PBE+D3 gives CdInGaSe4 (I-4) (remark: doubtful: it includes the strain energy of another functional's geometry) a mixing energy relative to CdIn2Se4 and CdGa2Se4 in the I-4 structure of -3.902 meV/atom.